Task: estimate the DFT-r2SCAN result for non-polar orthorhombic (Pbcn) HfO2 with Nb on 6.25% of the cation sites and N on 3.12% of the anion sites (stress-free, one quasi-random Hf30Nb2O62N2 cell) (remark: not checked against measurements).
Answer: smallest of the three pseudocubic lattice parameters 4.899 Å, intermediate edge length of the pseudocubic cell 5.212 Å and longest pseudocubic lattice constant 5.741 Å